Calculated properties

Calculations on RuNiLaSi2 (I-4m2) with HSE06 yield a lowest Γ-point phonon frequency excluding acoustic modes (imaginary reported as negative) of 139.1 1/cm.
Calculations on PtBaSi3 (I4mm) with MACE-MPA-0 (machine-learned potential) yield a lowest Γ-point phonon frequency excluding acoustic modes (imaginary reported as negative) of 107.4 1/cm.
With MACE-MPA-0+D3(BJ) (machine-learned potential), we obtain for BiYLu2O6 (R3) a lowest Γ-point phonon frequency excluding acoustic modes (imaginary reported as negative) of 104.3 1/cm.
With PBEsol, we obtain for Al2PtMo (P4/mmm) (remark: doubtful: differences from other cells or methods may come from unequal k-meshes, smearings or other settings) a lowest Γ-point phonon frequency excluding acoustic modes (imaginary reported as negative) of 110.7 1/cm.
Calculations on CaKBr3 (Cmcm) (-2.25% biaxial strain in (001), no Poisson relaxation) with r2SCAN yield a lowest Γ-point phonon frequency excluding acoustic modes (imaginary reported as negative) of 42.99 1/cm.
Calculations on W2ZrB2 (I4/mmm) with PBEsol yield a lowest Γ-point phonon frequency excluding acoustic modes (imaginary reported as negative) of 144.4 1/cm.
With r2SCAN, we obtain for CdAs2 (I4122) a lowest Γ-point phonon frequency excluding acoustic modes (imaginary reported as negative) of 51.36 1/cm.
Calculations on LaKGeF6 (P3) with PBEsol yield a lowest Γ-point phonon frequency excluding acoustic modes (imaginary reported as negative) of 33.90 1/cm, a direction-averaged optical dielectric constant of 2.703, a static refractive index n(0) averaged over directions of 1.644 and a Δn (n_e − n_o) of 0.031.
With r2SCAN, we obtain for Sr2K2NiO2S2 (I4/mmm) a lowest Γ-point phonon frequency excluding acoustic modes (imaginary reported as negative) of -65.84 1/cm.
Calculations on ordered Rb2S0.5Se0.5 (P4/mmm) with LDA yield a lowest Γ-point phonon frequency excluding acoustic modes (imaginary reported as negative) of 54.64 1/cm, a direction-averaged optical dielectric constant of 3.456, a static refractive index n(0) averaged over directions of 1.859 and a Δn (n_e − n_o) of 0.001.
Calculations on Li3P (Pm-3n) with PBEsol yield a lowest Γ-point phonon frequency excluding acoustic modes (imaginary reported as negative) of 214.3 1/cm, a directionally averaged lattice thermal conductivity κ_L at 300 K of 5.769 W/m·K and an average lattice thermal conductivity of the isotopically pure crystal at 300 K of 5.956 W/m·K.
With CHGNet 0.3.0+D3(BJ) (machine-learned potential), we obtain for F (P63/m) (at 1 GPa) (remark: doubtful: it relaxed to a cell whose proportions differ from the given one's by over 8%) a lowest Γ-point phonon frequency excluding acoustic modes (imaginary reported as negative) of 79.39 1/cm.
With PBEsol, we obtain for ordered Ba0.5Sr0.5Ni2 (Immm) a lowest Γ-point phonon frequency excluding acoustic modes (imaginary reported as negative) of 77.51 1/cm.
Calculations on Ir3Ca2As (R-3m) with PBEsol yield a lowest Γ-point phonon frequency excluding acoustic modes (imaginary reported as negative) of 35.57 1/cm.
Calculations on SnZn2Cs2Te4 (C2/m) with PET-OMAD-S (machine-learned potential) yield a lowest Γ-point phonon frequency excluding acoustic modes (imaginary reported as negative) of 38.21 1/cm.
With GAM, we obtain for IrRh3 (Pm-3m) (+3% axial strain in the [001] direction) a lowest Γ-point phonon frequency excluding acoustic modes (imaginary reported as negative) of 155.9 1/cm.
With HISS, we obtain for ZnPd2Sc3 (P4/mmm) a lowest Γ-point phonon frequency excluding acoustic modes (imaginary reported as negative) of 88.11 1/cm.
Calculations on BiTaLi2O6 (R3) with r2SCAN yield a lowest Γ-point phonon frequency excluding acoustic modes (imaginary reported as negative) of 162.7 1/cm.
Calculations on SrHfSi2O7 (Cmcm) with PBEsol yield a lowest Γ-point phonon frequency excluding acoustic modes (imaginary reported as negative) of 55.02 1/cm, a direction-averaged optical dielectric constant of 3.227 and a static refractive index n(0) averaged over directions of 1.796.
With PET-OMat-S (machine-learned potential), we obtain for SnPb3SeTe3 (P4/mmm) a lowest Γ-point phonon frequency excluding acoustic modes (imaginary reported as negative) of -44.19 1/cm.
With PET-MAD-S 1.6 (machine-learned potential), we obtain for Pb4SSeTe2 (Pmm2) a lowest Γ-point phonon frequency excluding acoustic modes (imaginary reported as negative) of -85.02 1/cm.
With PBEsol, we obtain for ZnMg2N2 (I4/mmm) a lowest Γ-point phonon frequency excluding acoustic modes (imaginary reported as negative) of 162.8 1/cm, a directionally averaged lattice thermal conductivity κ_L at 300 K of 16.68 W/m·K, a κ_L perpendicular to c at 300 K of 15.49 W/m·K, a c-axis phonon thermal conductivity κ_ph at T = 300 K of 19.05 W/m·K and an average lattice thermal conductivity of the isotopically pure crystal at 300 K of 17.79 W/m·K.
Calculations on SnLu4C2As (P-6m2) with r2SCAN yield a lowest Γ-point phonon frequency excluding acoustic modes (imaginary reported as negative) of 46.85 1/cm.
Calculations on CuAl2-type In2Ag (under biaxial strain of -4.5% in the (110) plane) with PET-OMAD-S (machine-learned potential) yield a lowest Γ-point phonon frequency excluding acoustic modes (imaginary reported as negative) of 35.35 1/cm.